Computed values

According to r2SCAN with semicore states, an O atom (bonded to 2 In, 1 Ga and 1 Zn at 1.84 to 2.65 Å) in low-density a-InGaZnO4 model with ρ = 5.53 g·cm⁻³ (pristine structure from quench run 6) (remark: such values missed their lab check; a learned potential made the glass) has a ¹⁷O QCC (C_Q) of 2.09 MHz.